Simulation summary

* HfCuPtPd [No. 47]: GGA-PBEsol (remark: without LO-TO splitting) highest zone-center phonon frequency 193 cm-1
* ordered Sn0.375Si0.125Ge0.5 [No. 8], -3% uniaxial strain along [001]: r2SCAN meta-GGA (remark: without LO-TO splitting) highest zone-center phonon frequency 346 cm-1